r2SCAN+U run on VBa2F6 (P21/c, no. 14) finished: incompressibility = 40 GPa
r2SCAN run on Pd4Pt2Ag (R-3m) finished: incompressibility = 191 GPa